Calculated properties

crystal; space group; case; functional; remark; result
Co3Pd2; C2/m; (0 0 1) surface plane, d_slab = 8.2 Å; DFT (PBEsol); -; "density of states within about 0.2 eV of the Fermi level 1.179 states/eV per atom; spin polarisation near the Fermi level -73.25 %; largest spin moment on one atom 1.943 μB"
nickel monosilicide; -; (100) surface slab, slab thickness of about 8 Å; DFT-LDA; -; density of states within about 0.2 eV of the Fermi level 0.577 states/eV per atom
hcp cobalt metal; P63/mmc; (0001) surface plane, d_slab = 4.0 Å; DFT (PBEsol); -; "density of states within about 0.2 eV of the Fermi level 0.768 states/eV per atom; spin polarisation near the Fermi level -58.05 %; largest spin moment on one atom 1.657 μB"
elemental manganese; Fm-3m; (1 1 0) surface plane, d_slab = 13.5 Å; DFT (PBE); doubtful; density of states within about 0.2 eV of the Fermi level 1.421 states/eV per atom